r²SCAN+rVV10 run on H-terminated Si(110) except at the reaction site, reaction SiH2Cl2(g) → SiHCl2* + H* (dissociative adsorption) at two bonded surface atoms (bare Ge and bare Ge), 1.25 nm² simulation cell (remark: this method missed its lab check on barriers) finished: transition-state energy relative to the adsorbed state = 0.61 eV, E_TS − E(separated reactants) = 0.22 eV, reverse activation energy = 2.08 eV, energetic span of the reaction path (largest rise from any state to a later one) = 0.61 eV
r2SCAN run on substitutional Al on Mo sites at the (114)[1-10] symmetric tilt grain boundary of C11b-MoSi2, one segregated atom for every 0.81 nm² of boundary (remark: not checked against measurements) finished: segregation energy at the most stable site, relative to a substitutional site in bulk MoSi2 (negative = favorable segregation) = -1.80 eV
LDA on r²SCAN geometries run on ZnTe in F-43m, coherent twin boundary on (111), a rotation twin, under 2% tensile biaxial strain in the plane (remark: not checked against measurements) finished: planar fault energy = 16.1 mJ/m²
HSE06 run on m-ZrO2, As incorporated on the Zr sublattice (remark: this method missed its lab check) finished: highest thermodynamically stable charge state = 1 e, lower end of the stable charge-state range = -1 e
RPBE on rescaled r²SCAN geometries run on orthorhombic Ni1 Si1 in Pnma, no. 62, free-standing 0.84 nm thick (001) film, atomic layers: 12, termination: Si on Ni (both faces), unrelaxed first interlayer spacing: 0.59 Å, temperature: 300 K, current direction: [100] (remark: not checked against measurements; a slightly lower magnetic state may exist) finished: ballistic conductance divided by width (G_b/W) = 5.59 G₀/nm, ballistic conductance per unit area = 0.510 ×10¹⁵ S/m², ballistic G/A as a fraction of the bulk value = 0.800, conductivity ratio σ/σ_bulk assuming equal, constant relaxation times = 0.407
ωB97M-V//ωB97X-D3(BJ) run on the gas-phase dissociation Mo(EtCp)2 → Mo(EtCp) + EtCp (remark: not checked against measurements) finished: BDE(0 K) = 5.56 eV
r²SCAN-D4//ωB97X-D3(BJ) run on O-atom loss on electron ionization of gaseous AsOCl2 (products: AsCl2⁺ + O + 2 e⁻) (remark: not checked against measurements) finished: thermochemical onset at 0 K = 12.16 eV
RPBE//rev-vdW-DF2 run on reaction Rh(acac)(cod)(g) + 11 O2(g) → Rh(s) + 11 CO2(g) + 2 CO(g) + 19/2 H2(g), acac: acetylacetonate, cod: 1,5-cyclooctadiene (remark: this method missed its lab check, putting depositions too far uphill) finished: reaction energy from total electronic energies = -39.96 eV, Gibbs free energy of reaction at 200 °C and 1 bar partial pressure of each gas = -47.96 eV, Gibbs free energy of reaction at 300 °C and 1 bar partial pressure of each gas = -49.28 eV, Gibbs free energy of reaction at 400 °C and 1 bar partial pressure of each gas = -50.63 eV
ωB97X-D3(BJ) run on gaseous SiH3(NHMe)⁺, doublet, cation of: (methylamino)silane finished: maximum H-Si-N angle = 103 deg
transition-state theory on r²SCAN+rVV10 run on strained Si(001)-2x1:H (−3.0% in-plane, negative for compression), reaction SiH4(g) + H* → SiH3* + H2(g) (exchange with a surface group; the molecule's Si atom gives one of its own H atoms to the leaving group, and takes the surface's) at a surface Si atom, 2.22 nm² simulation cell (remark: not checked against measurements) finished: log10 of the reaction rate per free site in s⁻¹ from the gas at 1 Torr and 400 °C = -11.1, log10 of the reaction rate per free site in s⁻¹ from the gas at 1 Torr and 600 °C = -7.2, log10 of the reaction rate per free site in s⁻¹ from the gas at 1 Torr and 800 °C = -4.7, log10 of the reaction rate per free site in s⁻¹ from the gas at 1 Torr and 1000 °C = -2.9
RPBE ΔSCF on r²SCAN+rVV10 geometries run on CoSi2(111) (bare, Si-Co-Si termination), Si atom (in SiH2; bonded to 2 H, and to Co and 2 Si of the surface) of reacted SiH2I2 (split into SiH2 (on Co and Si) and 2 × I (on Co and Si)), coverage 0.91 × 10¹⁴ cm⁻² (remark: not checked against measurements; other products may be lower) finished: vacuum-referenced Si 2p3/2 binding-energy shift (work function of the adsorbate-free surface added) vs. gas-phase SiH2I2 (Si bonded to 2 H and 2 I) = -3.29 eV
ωB97M-V/SMD//B3LYP-D4 with 12 explicit outer waters run on [Ni(CH4N2S)(H2O)5]²⁺ complex in water, octahedral, triplet, ligand bound by 1 S; ligand, in any protonation state: thiourea finished: total IAO charge on the outer water molecules = 0.46 e
RPBE on r²SCAN geometries run on Ti5Si3 in P63/mcm, Au on Ti's site, the lowest of the inequivalent sites (remark: not checked against measurements) finished: defect formation energy of dissolved Au, chemical potentials fixed by bulk Au and bulk Ti = 1.27 eV
r²SCAN+rVV10 run on monoclinic (P21/c) ZrO2 with Ge on 6.25% of the cation sites, clamped to the polar phase's (111) plane at -2% biaxial strain, in its own lowest orientation, one quasi-random Zr30Ge2O64 cell (remark: not checked against measurements; the monoclinic phase is strongly distorted) finished: pseudocubic lattice parameter, shortest axis = 5.055 Å, intermediate edge length of the pseudocubic cell = 5.150 Å, largest of the three pseudocubic cell lengths = 5.357 Å
r2SCAN run on amorphous InGaZnO4 with a low mass density of 5.53 g cm⁻³, O atom (bonded to 1 In, 1 Ga and 1 Zn; 3.32 Å from the defect) at interstitial H (charge -1; as H on metal; nearest metals In at 1.9 Å, In at 2.0 Å, In at 3.6 Å, In at 3.7 Å and In at 3.7 Å) (remark: not checked against measurements; a learned potential made the glass; usually not the lowest form at this charge; without the cell's charged background, about 0.2 eV higher per unit of positive charge; with the core hole its sign may differ) finished: O 1s binding energy shift in the initial-state approximation, relative to the O mean in the pristine film = -0.17 eV, initial-state O 1s core-level binding energy shift relative to the same atom in the defect-free structure = 0.01 eV
LAK on r²SCAN geometries run on a-In–Ga–Zn–O with cation ratio In:Ga:Zn = 3:1:2, In atom (bonded to 6 O; 3.42 Å from the defect) at an O vacancy holding one H (charge +1; as H on metal; the missing O was bonded to 3 In and 1 Zn; nearest metals Zn at 1.8 Å, In at 2.1 Å, In at 2.5 Å, In at 2.6 Å and Zn at 3.6 Å) (remark: such values missed their lab check, which had only other elements; a learned potential made the glass) finished: nuclear quadrupole interaction constant C_Q(¹¹⁵In) = 122 MHz